Calculated properties

* VBr3 (space group C2/m, no. 12): r²SCAN+U+rVV10 formation enthalpy -1.0 eV atom⁻¹; vs lab value: VBr3 (R-3): formation enthalpy -1.123 eV/atom (298 K)
* TiFeCoGe (space group F-43m, no. 216): DFT (r2SCAN) formation enthalpy -0.4 eV atom⁻¹
* Li2TiVO4 (space group Imma, no. 74): r²SCAN+U (remark: the magnetic order is undecided) maximum local moment m_max 1.93 μ_B, magnetisation μ_0M 0.00 T, energy of the lowest non-ferromagnetic order relative to the ferromagnetic state -50 meV per magnetic atom
* RbAgPd2F6 (space group Pmn21, no. 31), transition: Néel: r²SCAN linear response, mean field T_N^MFA (linear response) 832 K
* Fe2GeO5 (space group I41/amd, no. 141): r²SCAN+U formation enthalpy -1.7 eV atom⁻¹
* BaAl2As2O7 (space group Cm, no. 8): DFT (r2SCAN) formation enthalpy -2.5 eV atom⁻¹
* NaTlTe2 (space group I-42d): DFT (r2SCAN) mass density 5.00 g cm⁻³, signed distance to the hull of all other phases (positive above) 65 meV atom⁻¹, cohesion energy 2.44 eV atom⁻¹
* Sc2GeCl2 (space group R-3m, no. 166): rev-vdW-DF2 volume 22 Å³ per atom
* Ta2Co4RhIr (space group P4/mmm): DFT (r2SCAN) (remark: the magnetic order is undecided) maximum local moment m_max 1.10 μ_B, magnetisation μ_0M 0.38 T, magnitude of the spin polarization at the Fermi level 69 %, energy of the lowest non-ferromagnetic order relative to the ferromagnetic state 2 meV per magnetic atom
* ScAuBe (space group P63/mmc, no. 194), no spin: DFT (r2SCAN) mass density 8.63 g cm⁻³, cohesion energy 4.30 eV atom⁻¹, density of states at the Fermi level 0.49 per eV per atom
* NbMoN (space group P4/nmm, no. 129): DFT (r2SCAN) mass density 9.05 g cm⁻³, signed distance to the hull of all other phases (positive above) -9 meV atom⁻¹, cohesion energy 6.51 eV atom⁻¹, density of states at the Fermi level 0.27 per eV per atom
* Sc4Ru7Ge6 (space group Im-3m, no. 229): DFT (r2SCAN) volume 16 Å³ per atom